Simulation summary

Task: estimate the r²SCAN result for monoclinic CuNi3Pt2 [C2/m].
Answer: DOS at E_F with SOC 1.03 per eV per atom and spin-orbit-corrected cohesive energy E_coh 4.72 eV per atom